{"compound": "monoclinic Au1 Ba4 Pd1", "space_group": "No. 15", "method": "r2SCAN+rVV10", "μ_0M_s [T]": 0.016, "Fermi-level spin polarization [%]": 3}
{"compound": "trigonal Ca1 Na1 Ni1", "space_group": "No. 164", "method": "DFT (r2SCAN)", "μ_0M_s [T]": 0.022, "Fermi-level spin polarization [%]": 14}
{"compound": "K4NaMg3F12", "space_group": "Im-3m", "method": "DFT (r2SCAN)", "μ_0M_s [T]": 0.043, "Fermi-level spin polarization [%]": -98}
{"compound": "cubic Cd1 Mn7 O12", "space_group": "No. 204", "method": "r2SCAN+U", "μ_0M_s [T]": 1.56, "Fermi-level spin polarization [%]": 100}
{"compound": "monoclinic Ir1 Te12 V5", "space_group": "No. 8", "method": "r2SCAN+rVV10", "μ_0M_s [T]": 0.16, "Fermi-level spin polarization [%]": 18}
{"compound": "Li2CaPuF8", "space_group": "I-4", "method": "r2SCAN+U", "μ_0M_s [T]": 0.32}
{"compound": "CeIr3", "space_group": "R-3m", "method": "DFT (r2SCAN)", "μ_0M_s [T]": 0.013, "Fermi-level spin polarization [%]": 1}
{"compound": "Co2HfSi", "space_group": "Fm-3m", "method": "DFT (r2SCAN)", "μ_0M_s [T]": 0.45, "Fermi-level spin polarization [%]": 100}